First-principles data

1. FeRh2In [R-3m], +2% biaxial strain in the (0001) plane, other dimensions held: DFT-r2SCAN (remark: not the ground state) ⟨d_NN⟩ 2.691 Å, shortest bond length from In to its first coordination sphere 2.695 Å, d_max from In to its first coordination shell 2.733 Å
2. Pd3Bi [Pmmn, orthorhombic]: DFT-r2SCAN min. optical phonon freq. at Γ (imag. as negative) 58.59 cm-1